First-principles data

## AlGeSe(0001) surface (No. 166)
r2SCAN+D4 results
ionization potential (IP): 4.5 eV

## NbSiO$_4$ (No. 141), Ag in an interstitial position (Ag$_{i}$)
r²SCAN results
Ag–host binding energy for a single guest atom: -6.01 eV
effective volume of one added silver atom: 18.0 Å3
change in total cell magnetisation on addition of one silver atom: 1 Bohr magnetons